When Co_Al at the Σ5 (210)[001] STGB of CsCl-type NiAl (substituted for Al where the boundary is most open, one solute atom per 0.73 nm² of grain boundary) is calculated with DFT (r2SCAN) (remark: not checked against measurements), the E_seg relative to a substitutional site in bulk NiAl (negative if bound) is -0.12 eV.